{"compound": "the reaction HCHO* → CH2* + O* on Rh(111) precovered with 1.9 (MeCp) per nm²", "system": "1.57 nm² cell", "method": "r2SCAN+rVV10//rev-vdW-DF2", "remark": "the same calculation in rev-vdW-DF2 missed its lab check on clean surfaces' barriers; the slab's lower magnetic state isn't used", "activation barrier from the adsorbed reactant [eV]": 1.10, "reverse activation barrier from the separately adsorbed products [eV]": 1.43}
{"compound": "CH3OH* dissociation into CH2OH* + H* on the Mo(110) surface at an acac coverage of 2.3 nm⁻²", "system": "1.75 nm² cell, acac: acetylacetonate", "method": "optB88-vdW//rev-vdW-DF2", "remark": "the same calculation in rev-vdW-DF2 missed its lab check on clean surfaces' barriers; the layer has a lower arrangement that the search missed; the barrier may be too high, as the path starts above the reactants' lowest state", "activation barrier from the adsorbed reactant [eV]": 1.25, "reverse activation barrier from the separately adsorbed products [eV]": 1.06}
{"compound": "CHCHO* → CHCO* + H* on Ir(100)", "method": "RPBE//rev-vdW-DF2", "remark": "the saddle has no imaginary mode on a rigid slab; the saddle is mainly another motion than the bond's breaking", "activation barrier from the adsorbed reactant [eV]": 0.50}
{"compound": "the reaction Ru(cymene)(tmm)* → Ru(cyclo[C(C(CH3)2)CHCHC(CH3)CHCH])(tmm)* + H* on Ru(0001) precovered with 7.5 O per nm²", "system": "1.59 nm² cell, cymene: p-cymene, tmm: trimethylenemethane", "method": "RPBE//rev-vdW-DF2", "remark": "the barrier may be too high, as the path starts above the reactants' lowest state; the reactant is unbound in this method, so this means little", "activation barrier from the adsorbed reactant [eV]": 2.44}